Calculated properties

vdW-DF2 gives Y6IrO12 (R-3) a calculated largest spacing between adjacent energy levels near the Fermi level of 2.725 eV and a calculated HOMO-LUMO gap of 0.502 eV. HSE gives AgCl (R3m) a calculated largest spacing between adjacent energy levels near the Fermi level of 2.770 eV and a calculated HOMO-LUMO gap of 2.770 eV. In experiments on AgCl (Fm-3m), the band gap is 3.3 eV (approximate).